Ru (ruthenium) (space group P63/mmc), P–vacancy complex, equilibrium vacancies, 1 bar PH3 + 1 bar H2, compound formation excluded
functional: PBEsol on rescaled r²SCAN geometries
remark: not checked against measurements; beyond the dilute limit, so only a formal value
log₁₀ solubility of P (P/host atomic ratio) at 100 °C: 2.1
log₁₀ solubility of P (P/host atomic ratio) at 400 °C: 2.1
log₁₀ solubility of P (P/host atomic ratio) at 800 °C: 2.2

TiAl (titanium aluminide) (space group P4/mmm), phosphorus interstitial defect, P_PH3 = P_H2 = 1 bar, solid solution only, compounds not considered
functional: r²SCAN+rVV10 on rescaled r²SCAN geometries
remark: not checked against measurements; run without spin, though r2SCAN would give the crystal moments
log₁₀ solubility of P (P/host atomic ratio) at 100 °C: -9.8
log₁₀ solubility of P (P/host atomic ratio) at 400 °C: -5.4
log₁₀ solubility of P (P/host atomic ratio) at 800 °C: -3.2

Ir (iridium) (space group Fm-3m), P–vacancy complex, equilibrium vacancies, 1 bar PH3 + 1 bar H2, compound formation excluded
functional: RPBE on rescaled r²SCAN geometries
remark: not checked against measurements
log₁₀ solubility of P (P/host atomic ratio) at 100 °C: -13.9
log₁₀ solubility of P (P/host atomic ratio) at 400 °C: -6.6
log₁₀ solubility of P (P/host atomic ratio) at 800 °C: -3.1